DFT results

cubic NaAu$_{3}$ZrSe$_{4}$ (sodium gold zirconium selenide) (P-43m) by mBJ → hole mass (harmonic mean over directions) 0.565 m_e
monoclinic Ca$_{2}$V$_{2}$O$_{7}$ (calcium vanadium oxide) (C2/m) by r2SCAN (remark: doubtful) → hole mass (harmonic mean over directions) 3.784 m_e
K3Ta2AsO9 (P-3m1) by MVS (remark: doubtful) → hole mass (harmonic mean over directions) 1.359 m_e
tetragonal KRb5SOTe (#99) by r2SCAN (remark: doubtful) → hole mass (harmonic mean over directions) 2.534 m_e
monoclinic GaIn$_{3}$Te$_{2}$S$_{2}$ (Cm) by MS0 → hole mass (harmonic mean over directions) 0.390 m_e
RbCa2O6I (R-3) by r²SCAN+D4 (remark: doubtful) → hole mass (harmonic mean over directions) 4.419 m_e
rhombohedral CaMgSe$_{2}$ (calcium magnesium selenide) (R3m) by MS2 → hole mass (harmonic mean over directions) 0.454 m_e
monoclinic ZnPb$_{3}$SeTe$_{3}$ (Pm) by r2SCAN → hole mass (harmonic mean over directions) 0.572 m_e
Lu2VAsO8 (I-4m2) by PBEsol (remark: doubtful) → hole mass (harmonic mean over directions) 5.599 m_e
rhombohedral Al$_{5}$AsSb$_{4}$ (R3m) by mBJ → hole mass (harmonic mean over directions) 0.254 m_e
rhombohedral PbCaAgLiBr$_{6}$ (R3) by PBEsol (remark: doubtful) → hole mass (harmonic mean over directions) 2.784 m_e
rhombohedral CaGeIn$_{4}$O$_{8}$ (R3m) by PBEsol (remark: doubtful) → hole mass (harmonic mean over directions) 2.243 m_e
orthorhombic Na$_{4}$LiI$_{5}$ (sodium lithium iodide) (Immm) by PBEsol → hole mass (harmonic mean over directions) 0.738 m_e, shear modulus (Hill average) 9.89 GPa, Young's modulus (Hill average) 25.05 GPa, Poisson's ratio (Hill average) 0.267, longitudinal speed of sound in a polycrystal 2.833 km/s
monoclinic Mg$_{4}$SrS$_{2}$O$_{3}$ (Cm) by r2SCAN (remark: doubtful) → hole mass (harmonic mean over directions) 0.963 m_e
hexagonal LiAuGe$_{2}$ (lithium gold germanide) (P-6m2) by HSE06 (remark: doubtful: the gap is so narrow that the bands may be inverted) → hole mass (harmonic mean over directions) 0.471 m_e
Li2MgCdSb2 (P-4m2) by r2SCAN → hole mass (harmonic mean over directions) 0.212 m_e
monoclinic MgNi$_{2}$O$_{3}$ (magnesium nickel oxide) (C2/m) by optPBE-vdW (remark: doubtful) → hole mass (harmonic mean over directions) 1.575 m_e
rhombohedral Ag$_{2}$SrCdCl$_{6}$ (silver strontium cadmium chloride) (R3) by r2SCAN (remark: doubtful) → hole mass (harmonic mean over directions) 1.860 m_e
cubic Ba$_{3}$SiO$_{5}$ (P-43m) by PBEsol (remark: doubtful) → hole mass (harmonic mean over directions) 0.974 m_e
monoclinic MgCu$_{2}$SiS$_{4}$ (Pc) by r²SCAN+rVV10 (remark: doubtful) → hole mass (harmonic mean over directions) 1.006 m_e
orthorhombic MgPb$_{4}$S$_{5}$ (magnesium lead sulfide) (Immm) by AK13 → hole mass (harmonic mean over directions) 0.311 m_e
orthorhombic Al$_{3}$GaSb$_{2}$As$_{2}$ (Pmm2) by PBEsol → hole mass (harmonic mean over directions) 0.157 m_e, shear modulus (Hill average) 34.03 GPa, Young's modulus (Hill average) 86.11 GPa, highest zone-centre vibration of the computed cell 347.2 cm⁻¹, energy of mixing from GaAl3As4 and GaAl3Sb4 in the Pmm2 structure 32.62 meV/atom, Poisson's ratio (Hill average) 0.265
tetragonal ScAgCr$_{2}$O$_{8}$ (scandium silver chromium oxide) (I-4m2) by r2SCAN → hole mass (harmonic mean over directions) 2.243 m_e
cubic In$_{3}$TaS$_{4}$ (indium tantalum sulfide) (I-43m) by HSE06 (remark: doubtful) → hole mass (harmonic mean over directions) 1.686 m_e
monoclinic V$_{2}$Rb$_{2}$Br$_{3}$Cl$_{3}$ (Pm) by HSE03 (remark: not the ground state; doubtful) → hole mass (harmonic mean over directions) 3.235 m_e, energy of mixing from RbVBr3 and RbVCl3 in the P63/mmc structure 2.639 meV/atom
half-Heusler IrTiAs (F-43m) by mBEEF → hole mass (harmonic mean over directions) 0.388 m_e
MgZnHfTiN4 (P2/m) by LDA (remark: doubtful) → hole mass (harmonic mean over directions) 0.757 m_e
tetragonal Cs$_{4}$TeHI (I4mm) by rev-vdW-DF2 → hole mass (harmonic mean over directions) 1.107 m_e, shear modulus (Hill average) 5.17 GPa, Young's modulus (Hill average) 13.53 GPa, elastic constant C11 19.56 GPa, elastic constant C12 5.13 GPa, elastic constant C13 9.21 GPa
monoclinic Hg$_{3}$NCl$_{3}$ (Pm) by SOGGA (remark: doubtful) → hole mass (harmonic mean over directions) 1.192 m_e
monoclinic InGaSe$_{3}$ (indium gallium selenide) (Cc) by r2SCAN → hole mass (harmonic mean over directions) 0.391 m_e
rhombohedral CsRhSe$_{2}$ (cesium rhodium selenide) (R-3m) by vdW-DF3-opt2 → hole mass (harmonic mean over directions) 0.873 m_e
rhombohedral LiCaCl$_{3}$ (lithium calcium chloride) (R3c) by r²SCAN+D3(BJ)-ATM → hole mass (harmonic mean over directions) 1.398 m_e